Simulation summary

A surface Ti atom (bonded to 5 O, and to Cl of the adsorbate; 1.6 Å below the adsorbate-free surface's top heavy atom) beside intact adsorbed MoO2Cl2 on hydroxylated anatase TiO2(001), with 4.7 terminal OH per nm² (coverage 0.78 per nm²) was studied in r2SCAN+rVV10 (remark: the real surface's full reconstruction is left out), where its shortest Ti–O bond length equals 1.76 Å, its largest bond length d(Ti–O) equals 2.07 Å and its length of the Ti-Cl bond to the adsorbed species equals 2.54 Å.